Calculated properties

At the HSE06 hybrid DFT level, a (010) film of AlAu2Zn2 (ca. 14 Å thick, in the ordered crystal's own setting) shows a calculated band-gap energy of 0.00 eV. According to r2SCAN+D3(BJ)-ATM, a neutral missing In atom (next to 12 Cu, 1 In and 3 Sn) in Cu8In3Sn [P3m1, No. 156] (vs. pure elements, 36 atoms/cell) has a defect formation energy of 0.32 eV. At the MACE-MPA-0+D3(BJ) (machine-learned potential) level, a sheet of Br4MgPb [P2/m, No. 10] (2L) shows a cleaving energy of 0.17 J/m². According to DFT (PBEsol), a (100)-oriented BaGe3Rh surface [I4mm, No. 107] (6.8 Å thick film) has a workfunction of 3.62 eV.